Calculated properties

1. Ge$_2$NiZr$_2$ (C2/m), point defect Pd$_{Ni}$, substitution level 1/6: AM05 density of electronic states g(E) within roughly 0.4 eV on either side of the Fermi level 0.534 states/eV per atom
2. GeMg$_2$SiSr$_2$ (P4mm), point defect Mg$_{Ge}^{0}$, 24-site supercell: HSE06 density of electronic states g(E) within roughly 0.4 eV on either side of the Fermi level 0.202 states/eV per atom
3. Ge$_4$Ni$_3$PtTi$_4$ (P$\bar{4}$3m): SevenNet-0 (machine-learned potential) volume 15.9 Å^3/atom
4. AsCaHZn (R$\bar{3}$m), point defect Ca$_{i}^{0}$, 56-atom supercell, elemental reference states: TM (remark: doubtful: it includes the strain energy of another functional's geometry) energy of formation 1.89 eV
5. Rh$_7$V$_3$ (C2/m): r²SCAN volume 13.5 Å^3/atom
6. α-iron(II) molybdate: r²SCAN density of electronic states g(E) within roughly 0.4 eV on either side of the Fermi level 0.299 states/eV per atom, electron spin polarization in an energy window around E$_F$ -99.67 %, largest on-site spin moment 3.654 μ_B
7. Ag$_7$Au$_4$ (P$\bar{6}$m2), point defect Vac$_{Au}^{0}$ (10-fold site), Au-rich environment, 33 atoms per supercell: r²SCAN energy of formation 0.81 eV
8. (100) In$_2$SnSrZn surface (I4mm), 9.5-Å-thick slab: HSE06 density of electronic states g(E) within roughly 0.2 eV on either side of the Fermi level 0.410 states/eV per atom
9. CFKMnO$_3$ (P$\bar{6}$c2), point defect Vac$_{K}^{0}$, 42-atom supercell, elemental reference states: r2SCAN+rVV10 (remark: not the ground state) energy of formation 3.53 eV
10. (100) MoPt$_2$ surface (Immm), 8.2-Å-thick slab: r²SCAN density of electronic states g(E) within roughly 0.2 eV on either side of the Fermi level 0.731 states/eV per atom
11. (110) Mo$_2$TaTi surface (Cmcm), 10.3-Å-thick slab: HSE03 (remark: doubtful: it includes the strain energy of another functional's geometry) surface formation energy 2.96 J/m²
12. Cu3AsSe4 (P-43m), Sb substituting for As, 1 in 8: r²SCAN energy of substitution -0.34 eV